Computed values

Q: What does HSE give for Sb substituting for As (site 1 of 2) in Ga3NPAs (P3m1) (1 in 8)?
A: The computed HOMO-LUMO gap is 0.000 eV.